WMo2 [Fd-3m] by DFT (PBEsol) -> lowest Γ-point phonon frequency excluding acoustic modes (imaginary reported as negative) 23.73 1/cm
CaMnSn [P4/nmm] by MACE-MPA-0 (machine-learned potential) (remark: not the ground state) -> lowest Γ-point phonon frequency excluding acoustic modes (imaginary reported as negative) 62.16 1/cm
SrCaZrPbO6 [R3], -0.8% [1-100] uniaxial strain by DFT (PBEsol) -> lowest Γ-point phonon frequency excluding acoustic modes (imaginary reported as negative) 107.6 1/cm, mean electronic dielectric constant ε∞ 5.050, n∞ (orientational average) 2.247
La2TiNbGe2 [P-4m2], +2% biaxial strain in (001), no Poisson relaxation by HISS -> lowest Γ-point phonon frequency excluding acoustic modes (imaginary reported as negative) 80.50 1/cm
BeZn2Te3 [P3m1], pressure: 0.5 GPa by HSE06 hybrid DFT -> lowest Γ-point phonon frequency excluding acoustic modes (imaginary reported as negative) 41.34 1/cm
HfZrNi4B4 [Cmmm] by PET-MAD-S 1.6 (machine-learned potential) -> lowest Γ-point phonon frequency excluding acoustic modes (imaginary reported as negative) 137.2 1/cm
antiperovskite Mg3NAs, pressure: 2.5 GPa by DFT (PBEsol) -> lowest Γ-point phonon frequency excluding acoustic modes (imaginary reported as negative) 152.1 1/cm
Nowotny–Juza lithium zinc nitride by DFT (PBEsol) -> lowest Γ-point phonon frequency excluding acoustic modes (imaginary reported as negative) 340.5 1/cm, κl,avg (300 K) 14.99 W m-1 K-1, isotropic average of the lattice thermal conductivity tensor at room temperature in the absence of isotopic disorder 17.73 W m-1 K-1
Ag3TiAl4 [P4/mmm], on the lattice of Ag3CoAl4 by DFT (PBEsol) -> lowest Γ-point phonon frequency excluding acoustic modes (imaginary reported as negative) 66.36 1/cm
Bi4SOSe2Cl4 [Cm] by r2SCAN+D3(BJ) -> lowest Γ-point phonon frequency excluding acoustic modes (imaginary reported as negative) -37.34 1/cm
hexagonal Sb2Te, (0001) in-plane biaxial strain of +2% by BEEF-vdW -> lowest Γ-point phonon frequency excluding acoustic modes (imaginary reported as negative) 20.85 1/cm
Hg2Cd3S4Se [R3m], (0001) in-plane biaxial strain of +3% by DFT (PBEsol) -> lowest Γ-point phonon frequency excluding acoustic modes (imaginary reported as negative) 21.58 1/cm